Computed values

Crystal & System & Method & Remark & Result \\
\hline
Cu3Au-type VIr$_3$(100)/tetragonal Ba$_3$TiS$_5$(001) & - & r2SCAN+rVV10 & - & shortest distance across 2.41 Å; interface dipole 1.12 eV \\
P21 HfZrO4(10-2) on Fm-3m CoSi2(110) & - & r2SCAN+rVV10 & this method missed its lab check & static permittivity of the film's bulk crystal along the normal 20.7; electronic permittivity of the film's bulk crystal along the normal 4.86 \\
MgAg/F-terminated diamond(001) & - & r²SCAN & - & interface energy -3.30 J/m² \\
C11b TaNi$_2$(001)/trigonal calcium magnesium nitride (0001) & - & r2SCAN+rVV10 & - & shortest distance across 2.03 Å; interface dipole 2.98 eV \\
tetragonal titanium trialuminide (101)/monoclinic yttrium orthosilicate (11$\bar{1}$) interface & - & r2SCAN+rVV10 with HSE06 band edges & this method failed a lab check: a barrier's change between two metals on one substrate & electron barrier 1.96 eV; hole barrier 4.60 eV \\
zirconia–W$_3$Cd interface & - & r²SCAN & a learned potential made the glass & work function of the parted electrode 4.030 eV; unrelaxed work of separation 1.238 J/m² \\
body-centered cubic molybdenum(100)/orthorhombic AlInN$_2$(010) [wurtzite (10-10)] & - & r2SCAN+rVV10 & - & shortest distance across 2.03 Å; interface dipole -0.23 eV \\
Na in an interfacial interstitial site of the Si$_{0.5}$Ge$_{0.5}$/Ge(001) heterostructure & 2D concentration of 1.55×10¹⁴ atoms per cm² & r²SCAN & the alloy is an ordered stand-in & segregation energy (from the interior of Ge) -0.06 eV; segregation energy (from the interior of Si0.5Ge0.5) -0.03 eV; partition energy (inside Si0.5Ge0.5 less inside Ge) -0.04 eV \\
crystalline IrNb on amorphous Al2O3 & - & r²SCAN & a learned potential made the glass; this method failed its lab check & effective work function 4.558 eV \\
Mn3Co on amorphous Al2O3 & - & r²SCAN & a learned potential made the glass; this method failed a lab check: effective work function on HfO₂ & effective work function 4.335 eV \\
cobalt disilicide (110) with a thallium(0001) overlayer & - & r2SCAN+rVV10 & - & work of separation 1.46 J/m²; work of adhesion (at most twice the metal's surface energy) 0.94 J/m²; contact angle 0 degrees; spacing 2.34 Å \\
polar orthorhombic hafnia-structured zirconia(110) with a niobium(110) overlayer & - & r2SCAN+rVV10 & this method failed a lab check: a work of adhesion's change between two substrates & work of separation 2.13 J/m²; work of adhesion (at most twice the metal's surface energy) 2.13 J/m²; contact angle 98 degrees \\
orthorhombic tungsten ditelluride (001)/hexagonal nickel antimonide (0001) & - & r2SCAN+rVV10 & - & shortest distance across 2.47 Å; contact potential -0.05 eV \\
I41/amd Sn(110) on Fddd SrN6(011) & - & r2SCAN+rVV10 & this method failed a lab check: work of separation & work of separation 0.27 J/m² \\
cubic Mo$_3$Ge(100)/tetragonal gold(I) iodide (001) & - & r2SCAN+rVV10 & - & shortest distance across 2.64 Å; interface dipole -0.99 eV \\
Mo3Nb on amorphous HfO2 & - & r²SCAN & a learned potential made the glass; this method failed a lab check: effective work function on HfO₂ & effective work function 3.851 eV \\